Formula; Space group; Case; Functional; Remark; Surface energy [J/m²]
Bi1 Se5 Y6(010); C2/m, monoclinic; 12.3-Å-thick slab; r2SCAN; -; 0.90
In3 Pt1 Y4(110); P4/mmm, tetragonal; 5.0-Å-thick slab; HSE06; doubtful: it includes the strain energy of another functional's geometry; 0.92
Fe1 Ta6 V1(100); I4/mmm, tetragonal; 11.2-Å-thick slab; PET-OMat-S (machine-learned potential); -; 2.28
Al1 Ga2 Mn3(100); Cmmm, orthorhombic; 3.8-Å-thick slab; HISS; doubtful: it includes the strain energy of another functional's geometry; 0.78
Al6 As1 Sb5(100); C2, monoclinic; 12.9-Å-thick slab; PBEsol+D3; doubtful: it includes the strain energy of another functional's geometry; 0.74
Cs2SnBr4I2; I4/mmm; (100) surface, 11.9 Å film; PBEsol; -; 0.08
Co1 Cu1(11-20); R-3m, rhombohedral; 5.0-Å-thick slab; PET-OMat-S (machine-learned potential); -; 2.06
Cu3 Ni6 Sb1 Sn2(10-10); P-3m1, trigonal; 7.2-Å-thick slab; r²SCAN+rVV10; -; 1.65
B1 P2 Ru3 Sc3(10-10); P-62m, hexagonal; 16.9-Å-thick slab; HSE06; doubtful: it includes the strain energy of another functional's geometry; 2.30
Co1 Ti3(100); Imm2, orthorhombic; 8.6-Å-thick slab; vdW-DF3-opt2; doubtful: it includes the strain energy of another functional's geometry; 2.31
B4 Ca1 Nb1(11-20); P6/mmm, hexagonal; 4.6-Å-thick slab; HSE12s; doubtful: it includes the strain energy of another functional's geometry; 2.68
Au1 La2(001); Pnma, orthorhombic; 14.1-Å-thick slab; SG4; doubtful: it includes the strain energy of another functional's geometry; 0.90